Crystal; Symmetry; System; Functional; Remark; Result; expt.
TiGeSi (010); Imm2; 7.0 Å thin film; vdW-DF-C09; -; workfunction 4.18 eV; -
ordered Ge0.5Si0.5SSe; C2; neutral antisite S on the Se sublattice, 30-site supercell; DFT-LDA; -; "average outward breathing displacement of the defect's nearest neighbours -0.042 Å; largest displacement of a host atom 0.074 Å"; -
NaBiZr2O6; C2/m; -; DFT (PBE); -; conduction-band effective mass 1.55 m_e; -
Au3CuNi2Sn2; Amm2; Cu-site Ag, 1 out of 4; DFT (r2SCAN); doubtful: it relaxed to a cell whose proportions differ from the given one's by over 8%; near-Fermi-level density of states (DOS, window half-width ≈ 0.4 eV) 0.470 states/eV per atom; -
PdSeS; P21/c; neutral H interstitial, 24-atom cell, from the pure elements; PET-OMat-S (machine-learned potential); doubtful: it includes the strain energy of another functional's geometry; formation energy 0.28 eV; -
Ca6SnPbO2; Fm-3m; -; revPBE; doubtful: it includes the strain energy of another functional's geometry; heat of formation -1.49 eV/atom; -
Te-I (0001); -; 6.0 Å thin film; HSE03; -; electron affinity 4.75 eV; Te (P3121): electron affinity = 4.6 eV
Si; Ia-3; neutral O interstitial, 32-atom cell, from the pure elements; DFT (r2SCAN); -; formation energy -3.28 eV; -
ordered Al0.5Ga0.5InO3; R3; -; MACE-MPA-0 (machine-learned potential); -; B_0 168 GPa; -
AgLiCl2 (10-10); R-3m; 8.6 Å thin film; DFT (PBE); doubtful: it includes the strain energy of another functional's geometry; surface formation energy 0.30 J/m2; -
PdNiGe2; Pmn21; -; AM05; -; computed energy gap 0.00 eV; -
C40 TaSi2; P6222; (0001) surface, 10.9 Å film; DFT (PBEsol); -; workfunction 4.25 eV; TaSi2 (P6222): work function = 4.71 eV (298 K)